With r2SCAN+rVV10, we obtain for trigonal CsKThBr6 in #163 an electron DOS effective mass of 29 m0, an effective conduction band density of states (300 K) of 4e+21 per cm³, an E_CB2 − E_CB1 of 0.00 eV, an effective mass of a hole (m*h) of 11 m0, a density of states effective mass of holes of 13 m0 and a valence-band effective DOS at 300 K of 1.2e+21 per cm³. Calculations on tetragonal Fe2Co3 in #139 with r2SCAN yield a volume scaling exponent of the magnetic moment of 0.40 and a bulk modulus B of 202 GPa. With r2SCAN, we obtain for orthorhombic Sr3Zn8Al3 in #71 a nearest-neighbour Zn–Zn distance of 2.60 Å, a nearest-neighbour Zn–Al distance of 2.63 Å and a nearest-neighbour Sr–Zn distance of 3.15 Å. Calculations on orthorhombic Fe3OF5 in #65 with r2SCAN+U yield an electron effective mass along the c axis of 25 m0 and an electron effective mass along [100] of 36 m0.